DFT results

[rev-vdW-DF2//r2SCAN+rVV10] bare TiN(100), reaction [CH3S]* + Mo(CO)6 → [CH3S]Mo(CO)5* + CO at a full inhibitor layer of methanethiol (bound by MeSH → CH3S* + ½ H2; 6.2 per nm²), less one molecule per cell,, 1.78 nm² cell (remark: not checked against measurements): apparent barrier (transition state vs. separated reactants) = 1.30 eV, energy barrier with respect to the adsorbed state = 1.61 eV, ΔE_rxn (separated reactants → adsorbed products) = 0.86 eV, reaction energy between isolated reactants and isolated products = 0.87 eV
[ωB97M-V//r2SCAN+rVV10] amorphous HfO2 with 6.7 OH per nm², reaction O-H* + HfCp(NMe2)3 → O-Hf(C5H5)(NMe2)2* + HNMe2 (HfCp(NMe2)3 = (cyclopentadienyl)tris(dimethylamido)hafnium) at a full inhibitor layer of trimethoxy(phenyl)silane (bound by SiPh(OMe)3 + H* → SiC8H11O2* + CH4O; 2.5 per nm²), 1.19 nm² cell (remark: not checked against measurements; a structure isn't fully relaxed; from a constrained structure, not a true saddle; one patch of a glass that a learned potential made): apparent barrier (transition state vs. separated reactants) = 4.81 eV, energy barrier with respect to the adsorbed state = 5.72 eV, ΔETS, inhibited minus uninhibited surface, each at its best site = 6.62 eV
[optB88-vdW//r2SCAN+rVV10] bare W(110), reaction C4H9S* + NH3 → BuSH + NH2* at a full inhibitor layer of butanethiol (bound by BuSH → C4H9S* + ½ H2; 6.1 per nm²), 1.48 nm² cell (remark: r2SCAN+rVV10 missed its lab check on layers' densities and losses): apparent barrier (transition state vs. separated reactants) = 1.23 eV, ΔE_rxn (separated reactants → adsorbed products) = 0.52 eV, reaction energy between isolated reactants and isolated products = 1.71 eV, ΔE_des (gaseous product) = 1.19 eV
[rev-vdW-DF2//r2SCAN+rVV10] (0001)-oriented Ru with a (2×2) superstructure of hcp-bound O (one O per four surface Ru atoms), reaction Ru(EtCp)2 → C14H17Ru* + H* (by C-H scission, on the surface's metal atoms; Ru(EtCp)2 = bis(ethylcyclopentadienyl)ruthenium) at a full inhibitor layer of aniline (bound by aniline → C6H6N* + ½ H2; 4.0 per nm²), supercell area of 1.76 nm² (remark: not checked against measurements): apparent barrier (transition state vs. separated reactants) = 1.56 eV, energy barrier with respect to the adsorbed state = 2.16 eV, ΔETS, inhibited minus uninhibited surface, each at its best site = 2.38 eV, ΔE_rxn (separated reactants → adsorbed products) = 0.95 eV
[r2SCAN+rVV10] a-SiO₂ (4.1 OH/nm²), reaction O-H* + Ru(EtCp)2 → O-Ru(EtCp)* + EtCpH (Ru(EtCp)2 = bis(ethylcyclopentadienyl)ruthenium) at a full inhibitor layer of (tert-butyl)(dimethylamino)dimethylsilane (bound by SiMe2(tBu)(NMe2) + H* → SiC6H15* + C2H7N; 2.1 per nm²), supercell area of 1.45 nm² (remark: not checked against measurements; an unconfirmed saddle; one patch of a glass that a learned potential made; the slab has a lower form): apparent barrier (transition state vs. separated reactants) = 1.53 eV, energy barrier with respect to the adsorbed state = 2.34 eV
[optB88-vdW//r2SCAN+rVV10] pristine Cu(111), reaction Ru(tmm)(CO)3 → Ru(CO)3* + tmm* (Ru(tmm)(CO)3 = tricarbonyl(trimethylenemethane)ruthenium) at a full inhibitor layer of p-toluidine (bound by toluidine → C7H8N* + ½ H2; 4.0 per nm²), supercell area of 1.48 nm² (remark: not checked against measurements; a surface atom is drawn up, over an unknown barrier; from a constrained structure, not a true saddle; its electronic state is in doubt): apparent barrier (transition state vs. separated reactants) = 3.12 eV, energy barrier with respect to the adsorbed state = 3.68 eV, ΔETS, inhibited minus uninhibited surface, each at its best site = 3.22 eV
[optB88-vdW//r2SCAN+rVV10] disordered RuO2 layer on Ru(0001), with 3.8 OH per nm² (a model of ruthenium's native oxide), reaction [C5H7O2]* + MoCl5 → Cl* + [C5H7O2]MoCl4* at a full inhibitor layer of acetylacetone (enol) (bound by Hacac + OH* → C5H7O2* + H2O; 2.5 per nm²), 1.57 nm² cell (remark: not checked against measurements; from a constrained structure, not a true saddle; its electronic state is in doubt; one patch of a glass that a learned potential made; the top may be a constrained point on the way into the layer): apparent barrier (transition state vs. separated reactants) = 0.28 eV, energy barrier with respect to the adsorbed state = 2.11 eV
[r2SCAN+rVV10] a-Al₂O₃ (7.2 OH/nm²), reaction SiH3Cl → SiH3* + Cl* (with one of the surface's OH pulled off it and onto the Si in the product's settled form, so that the unit has no bond to the surface), supercell area of 1.11 nm² (remark: this method missed its lab check on barriers; a lower path may exist; one patch of a glass that a learned potential made; the slab has a lower form): apparent barrier (transition state vs. separated reactants) = 0.17 eV
[HSE06-D3(BJ)//r2SCAN+rVV10] amorphous Si₃N₄ with 4.3×10¹⁴ cm⁻² NH₂ and 4.3×10¹⁴ cm⁻² NH, reaction N-H* + Hf(NMe2)4 → N-Hf(NMe2)3* + HNMe2 (Hf(NMe2)4 = tetrakis(dimethylamido)hafnium) at a full inhibitor layer of phenol (bound by phenol → C6H5O* + H*; 1.7 per nm²), supercell area of 1.16 nm² (remark: not checked against measurements; its edge-sharing tetrahedra may be unusually reactive; one patch of a glass that a learned potential made; the slab has a lower form): apparent barrier (transition state vs. separated reactants) = -0.32 eV, energy barrier with respect to the adsorbed state = 0.92 eV, ΔETS, inhibited minus uninhibited surface, each at its best site = 0.60 eV, ΔE_rxn (separated reactants → adsorbed products) = -0.88 eV, reaction energy between isolated reactants and isolated products = -1.08 eV
[r2SCAN+rVV10] Si(100)-(2×1), with one NH2 and one H on each dimer, and every NH2 on the same side of the row, reaction MoOCl4 → MoCl4* + O*, 1.18 nm² cell (remark: this method missed its lab check on barriers): apparent barrier (transition state vs. separated reactants) = -0.57 eV
[rev-vdW-DF2//r2SCAN+rVV10] pristine Mo(110), reaction MoO2Cl2 → MoO2Cl* + Cl* at a full inhibitor layer of CF3C2H4SH (bound by CF3C2H4SH → C3H4SF3* + ½ H2; 5.9 per nm²), less one molecule per cell,, supercell area of 1.54 nm² (remark: not checked against measurements; the reference layer relaxed to a lower form; the top may be a constrained point on the way into the layer; the top of the way in, as none of the reaction's own was located): apparent barrier (transition state vs. separated reactants) = 0.42 eV